MACE-MPA-0 (machine-learned potential) run on Au2 Bi1 Sr2 [Immm] (remark: doubtful: it relaxed to a cell whose proportions differ from the given one's by over 8%) finished: E_f = -0.78 eV/atom
DFT (LDA) run on C12H10N2Te2 [P1] (remark: doubtful) finished: electron band mass = 2.95 m_0